Na₄Tl₂Fe₃O₆ in C2/c; PBE+U; V/N 15.9 Å3/atom